Calculated properties

tetragonal Co9WNb2 (No. 123), Vac_W^{0} center, 48-atom supercell, elemental reference states / rVV10 (remark: doubtful: it includes the strain energy of another functional's geometry) / defect formation energy: 2.56 eV
TiZr2TaSe8 (C2/m) / r2SCAN+D3(BJ) / mean interatomic distance between zirconium and its 6 nearest neighbouring atoms: 2.672 Å
tetragonal NbHf4N5 (No. 87), Vac_Hf^{0} center, 30-atom supercell, elemental reference states / PBEsol / defect formation energy: 2.45 eV
tetragonal CuAg3Pd12 (No. 123), Ag_Pd^{0} center (site 5 of 5), 32 atoms per supercell / r2SCAN / mean outward relaxation of the nearest neighbours around the defect: 0.011 Å / largest atomic shift in the host crystal: 0.026 Å
tetragonal ordered Ta0.5Nb0.5Cr2 (No. 119) / LAK (remark: doubtful: it includes the strain energy of another functional's geometry) / excess enthalpy over a mechanical mixture of Fd-3m TaCr2 and Fd-3m NbCr2: 0.050 meV atom⁻¹
cubic AuBa2(001) slab (No. 227), slab thickness = 9.9 Å / r2SCAN / mean nearest-neighbour distance: 3.224 Å / distance between the top and bottom atomic planes of the slab: 6.533 Å / minimum nearest-neighbour distance: 3.221 Å
Co3PdNi2 (P-6m2) / r2SCAN / unit-cell parameter a: 2.545 Å / cell parameter along the c axis: 12.29 Å / calculated density: 9.649 g/cm^3 / mean nearest-neighbour distance: 2.471 Å / minimum nearest-neighbour distance: 2.454 Å
HfZr3Se12 (Cm) / r2SCAN+D3(BJ) / directionally averaged hole effective mass (harmonic mean): 0.561 m₀ / excess enthalpy over a mechanical mixture of P21/m HfSe3 and P21/m ZrSe3: 0.030 meV atom⁻¹
triclinic ordered GaSe0.375S0.625 (No. 1), S_Se^{0} center (site 1 of 3), 32-atom supercell, elemental reference states / r2SCAN+D3(BJ)-ATM (remark: doubtful: it includes the strain energy of another functional's geometry) / defect formation energy: -0.37 eV
cubic Sn2Cu(110) slab (No. 225), slab thickness = 11.3 Å / r2SCAN / calculated band gap: 0.00 eV
tetragonal ZnMg2N2(100) slab (No. 139), slab thickness = 7.8 Å / GAM / E_vac − E_F: 3.52 eV
monoclinic YSeO3F (No. 14), Ga_Se center, substituted fraction x = 1/4 / PBEsol / calculated largest energy gap near the Fermi level: 4.125 eV / calculated HOMO-LUMO energy gap ΔE_HL: 0.000 eV
orthorhombic Lu2Te3 (lutetium(III) telluride) (No. 70), (001) facet, slab thickness = 18.9 Å / SOGGA / E_vac − E_VBM: 4.82 eV
trigonal Ga6N4PAs (No. 156), Vac_Ga^{0} center (site 1 of 6), 36-atom supercell, elemental reference states / PBEsol+D3(BJ) (remark: doubtful: it includes the strain energy of another functional's geometry) / defect formation energy: 5.61 eV
TaRhNiZn (I-4m2), Ti substituting for Ta, 1 in 8 / r2SCAN / substitutional energy: -0.84 eV
tetragonal Ta2Si (ditantalum silicide) (No. 140), Au_Si center, substituted fraction x = 1/8 / PET-OMat-S (machine-learned potential) / substitutional energy: 2.16 eV
WMoSSe3 (P2/m) / r2SCAN+D3(BJ) / heat of formation: -0.77 eV atom⁻¹
orthorhombic Zn2Cd2S3Se (No. 42) / TM / calculated largest energy gap near the Fermi level: 1.353 eV / calculated HOMO-LUMO energy gap ΔE_HL: 1.353 eV
tetragonal CuRh5(101) slab (No. 123), slab thickness = 5.2 Å / r2SCAN+SOC / calculated band gap: 0.00 eV
monoclinic NbTaO5 (No. 5), F_O center (site 1 of 6), substituted fraction x = 1/30 / PBEsol (remark: doubtful) / total spin moment per cell: 0.435 μB / maximum local spin moment: 0.033 μB
monoclinic RhAsP(100) slab (No. 14), slab thickness = 10.9 Å / HSE06 / electron affinity: 5.13 eV
W5Cr3N8 (P3m1), C substituting for N (site 1 of 8), 12.5% C / HISS / total spin moment per cell: 5.999 μB / maximum local spin moment: 2.182 μB
trigonal InBaLiCl6(11-20) slab (No. 149), slab thickness = 6.6 Å / PET-MAD-S 1.6 (machine-learned potential) / surface formation energy: 0.17 J m⁻²
trigonal Au2ScYGe2(11-20) slab (No. 156), slab thickness = 4.4 Å / r2SCAN / near-Fermi-level density of states (DOS, window half-width ≈ 0.2 eV): 0.258 states/eV per atom
LiTl4F5 (I4/m), Cl substituting for F (2-fold site), 1 in 15 / AM05 / calculated largest energy gap near the Fermi level: 2.287 eV / calculated HOMO-LUMO energy gap ΔE_HL: 2.287 eV
tetragonal RhNb(101) slab (No. 123), slab thickness = 11.4 Å / PBEsol (remark: doubtful: the cells may differ in a second way, such as a distortion that only some of them made, so their differences needn't come from the stated change) / E_vac − E_F: 4.35 eV
tetragonal GaFe5V4 (No. 123) / PBEsol / bulk modulus B_0: 235 GPa
MnAu5Cu2 (Pbam), neutral Au-on-Cu antisite, 32-atom cell / PBEsol / near-Fermi-level density of states (DOS, window half-width ≈ 0.4 eV): 0.361 states/eV per atom / spin polarization ratio near the Fermi energy: -22.03 % / total spin moment per cell: 16.44 μB / maximum local spin moment: 3.920 μB
TaVO5 (P4/n), Mo substituting for Ta, 1 in 4 / HSE06 / calculated largest energy gap near the Fermi level: 1.674 eV / calculated HOMO-LUMO energy gap ΔE_HL: 1.103 eV / total spin moment per cell: 0.998 μB / maximum local spin moment: 0.677 μB
cubic AlCu2Pt(110) slab (No. 216), slab thickness = 6.3 Å / PBEsol / surface formation energy: 1.64 J m⁻²
monoclinic AlW3Mo2 (No. 8) / PBEsol / calculated band gap: 0.00 eV
M'-yttrium tantalate (No. 13), Sr_Y center, substituted fraction x = 1/4 / r2SCAN / substitutional energy: 4.88 eV